{"compound": "B2 NiMn", "space_group": "Pm-3m, cubic", "system": "(001) biaxial strain, ε = -0.5%", "method": "DFT (LDA)", "computed band gap [eV]": 0.00, "measured": "unstrained NiMn (L1_0, P4/mmm): band gap 0 eV (a metal, no gap)"}
{"compound": "palladium indium antimonide (Pd5InSb)", "space_group": "P4/mmm, tetragonal", "method": "DFT-HSE06", "computed band gap [eV]": 0.00}
{"compound": "PdSeBr", "space_group": "C2/m, monoclinic", "system": "lattice fixed to that of PdSBr", "method": "GW (G0W0 from HSE06)", "computed band gap [eV]": 1.98}
{"compound": "BaFeSeO6", "space_group": "C2, monoclinic", "system": "++−− spin pattern", "method": "optPBE-vdW", "computed band gap [eV]": 0.41}
{"compound": "Zr-Rh-Ga compound ZrRh4Ga3", "space_group": "R-3m, rhombohedral", "system": "+2% (0001) biaxial strain, out-of-plane dimension fixed", "method": "WC", "computed band gap [eV]": 0.00}
{"compound": "yttrium iridium germanide (Y4Ir7Ge6)", "space_group": "Im-3m, cubic", "method": "DFT (LDA)", "computed band gap [eV]": 0.00}
{"compound": "tantalum tin sulfide (TaSn4S10)", "space_group": "P-3m1, trigonal", "method": "rev-vdW-DF2", "computed band gap [eV]": 0.00}
{"compound": "BaCdSbF", "space_group": "P4/nmm", "method": "DFT-PBEsol", "computed band gap [eV]": 0.23}